Computed values

RPBE//rev-vdW-DF2 predicts that N2H4 on EtCp-precovered Mo(110) (2.3 EtCp/nm²) (periodic surface cell of 1.75 square nanometres) (remark: the same calculation in rev-vdW-DF2 missed its lab check on clean surfaces) has an adsorption energy, with more negative values meaning stronger binding of -0.02 eV.
HISS predicts that a Si dangling bond (backed by three O) near the interface of SiO2 on Si(001) (model 2) (2.6 Å into the amorphous SiO2 from interface 1, total charge 0, reaction: Si-F + H2O → Si-OH + HF) (remark: one path at one site in one model; not checked against measurements) has a ΔEIS relative to a lone neutral passivated DB and H2O gas of -0.16 eV, a TS energy vs. isolated neutral passivated site + H2O(g) of 1.48 eV and a final-state energy minus the summed energies of the separate neutral passivated site and gas-phase H2O molecule of 0.57 eV.
r2SCAN ΔSCF on r2SCAN+rVV10 geometries predicts that a surface Pt atom (bonded to 9 Pt, and to Cl of the adsorbate; level with the adsorbate-free surface's top heavy atom; one of 6 alike) beside the adsorbed product of the step SiH2Cl* → SiH2* + Cl* (earlier: SiH2Cl2 dissociates at its bond to Cl) on uncovered (111) face of platinum (coverage 0.94 × 10¹⁴ cm⁻²) (remark: its lab check passed, but had no case like this; the program warned about the relaxation's electronic state; the product may have lower forms) has a BE(Pt 4f7/2) relative to the Fermi edge with single-line experimental calibration of 70.97 eV, a Pt 4f7/2 binding energy shift relative to the substrate peak of -0.09 eV, an initial-state contribution to the Pt 4f7/2 core-level shift relative to the substrate peak of -0.19 eV and a ΔBE_final(Pt 4f7/2) vs. substrate peak of 0.10 eV.
DD-PBE0 on HSE06 geometries gives N on O's site next to N on O's site in rutile GeO2 in P42/mnm (charge +1, spin 1/2, about C1 symmetry, nucleus: N with 1 N at 1.44 Å and 2 Ge at 1.92 to 1.93 Å, part of the defect and with the most spin) (remark: this charge is never the stable one) a ¹⁴N Fermi contact hyperfine constant of 38.4 MHz, a nitrogen-14 anisotropic hyperfine parameter (A∥ − a)/2 of 37.4 MHz, a quadrupolar coupling constant CQ for nitrogen-14 of -4.51 MHz and an atomic spin population (Voronoi partitioning) of 0.710 electrons.
GGA-PBEsol predicts that the N_i–V_W complex in hexagonal Al5W in #182 (remark: not checked against measurements) has a formation energy relative to the most stable N site in the extreme Al-rich limit, where a native defect has zero formation energy of 0.96 eV, a formation energy relative to the most stable N site in the extreme W-rich limit, where a native defect has zero formation energy of 3.42 eV and a relative formation energy of N (most stable site = 0) at chemical potentials midway between the two limits of 2.19 eV.
HSE gives (V_N + F) near the interface of Al0.25Ga0.75N(0001) with overlying Al2O3 (at a depth of 4.0 Å in Al0.25Ga0.75N, measured from interface 1 between its Ga face (0001) and Al2O3) (remark: one site in one model; this method missed its lab check) an Et − Ev (+2/0), Al0.25Ga0.75N of 2.50 eV.
r2SCAN with HSE06 band edges predicts that the Sn_La defect in C-type lanthana (Wyckoff 8a site with 6 O neighbours, mean distance 2.45 Å, under the most favourable growth conditions, Δμ_Sn = 0 eV and Δμ_La = -4.47 eV relative to the elemental phases) (remark: not checked against measurements) has a charge-state +1 formation energy (EF at the VB maximum) of -1.74 eV, a charge-state 0 formation energy (EF at the VB maximum) of 2.17 eV, a charge-state -1 formation energy (EF at the VB maximum) of 4.80 eV, a charge-state -2 formation energy (EF at the VB maximum) of 9.40 eV, a charge-state -3 formation energy (EF at the VB maximum) of 13.84 eV and a midgap formation energy of 0.72 eV.
r2SCAN+rVV10 gives a rearranged form of fluorinated monoclinic HfO2(-111), with F, after adsorbing 3.1 HF per nm² (1.31 nm² cell) (remark: a rebuilt layer, which a real surface needn't reach) a no. of broken back bonds (whole cell) of 9.
RPBE//r2SCAN+rVV10 predicts that Si3N4(10-10) (β phase, clean surface + 0.8 adsorbed HBr per nm²) (in-plane supercell area: 1.32 nm2) (remark: a rebuilt layer, which a real surface needn't reach) has a shift of the vacuum level from the unmodified surface, relative to the potential deep in the slab of -0.15 eV.
HSE predicts that the Fe_i defect in α-germanium (at the measured lattice, charge +1, spin 3/2, about C3v symmetry, nucleus: Fe with 10 Ge at 2.52 to 2.92 Å, part of the defect and with the most spin) (remark: transition-metal guests' couplings missed their lab check; the orbital term is left out, and may be large) has a ⁵⁷Fe hyperfine coupling constant A1 (principal values A1, A2, A3 in order of increasing magnitude) of -10.3 MHz, a ⁵⁷Fe hyperfine principal value of intermediate magnitude of -15.8 MHz, a ⁵⁷Fe hyperfine A-tensor principal value (largest in magnitude) of -15.8 MHz and a core spin-polarisation part of the isotropic HFCC a_iso of ⁵⁷Fe of -30.7 MHz.
LAK on r2SCAN geometries predicts that an O atom (bonded to 2 Ga and 1 Zn; 3.49 Å from the defect) at interstitial H (charge -1; as H on metal; nearest metals Ga at 1.6 Å, Ga at 2.5 Å, Zn at 2.6 Å, Ga at 2.9 Å and Ga at 3.1 Å) in amorphous Ga-Zn-O with Ga:Zn = 2:1 (remark: such values missed their lab check; a learned potential made the glass; usually not the lowest form at this charge) has a ¹⁷O quadrupole coupling C_Q (eQV_zz/h) of 5.14 MHz.
r2SCAN+rVV10//rev-vdW-DF2 predicts that the CHCCHCHC* fragmentation step giving CHCHC* + CHC* on an Ir(100) slab (remark: the same calculation in rev-vdW-DF2 missed its lab check) has an activation barrier relative to the adsorbed reactant of 1.80 eV.
PBE0-D3(BJ)//ωB97X-D3(BJ) predicts that the gas-phase protolysis Ru(acac)3 + HCl → Ru(acac)2Cl + Hacac (Hacac: acetylacetone (enol), acac: acetylacetonate) (remark: the same calculation in ωB97M-V missed its lab check on activation energies) has an enthalpy of the doublet transition state relative to the separated reactants at 298 K of 74.2 kJ mol⁻¹.
PBEsol on HSE06 geometries gives the Ga_In–N_O complex in bixbyite indium(III) oxide (charge 0, spin 1/2, on the In site with 6 O at a mean 2.19 Å, about C1 symmetry, nucleus: Ga with 4 O at 1.97 to 2.25 Å and 1 N at 2.00 Å, part of the defect, 2.0 Å from the atom with the most spin) (remark: the isotropic part lacks core polarization) a ⁶⁹Ga isotropic hyperfine coupling of -108 MHz and a dipolar hyperfine coupling T(⁶⁹Ga) (A∥ = A_iso + 2T) of -0.81 MHz.
ωB97X-D3(BJ) gives the product complex of the gas-phase ligand exchange Cu(iPr-amd) + SiH2Cl2 → CuH + SiHCl2N(C(CH3)(NCH(CH3)2))(CH(CH3)2) (singlet; iPr-amd: N,N'-diisopropylacetamidinate) a relative entropy at 298 K and 1 bar (vs. separated reactants) of -185.2 J/(mol K) and a sum of Hirshfeld charges on the atoms of the first reactant of 0.20 e.
HSE predicts that the Se_Si–Ni_i complex in diamond cubic silicon in #227 (charge +1, spin 1/2, about Cs symmetry, nucleus: Si with 4 Si at 2.35 to 2.36 Å, 5.8 Å from the atom with the most spin, mean of 2 alike) (remark: probably depends on the cell's size) has an atomic spin population (Voronoi partitioning) of 0.007 electrons, an integrated s spin density inside the atomic PAW sphere of 0.002 electrons and a PAW-sphere p spin population of the atom of 0.001 electrons.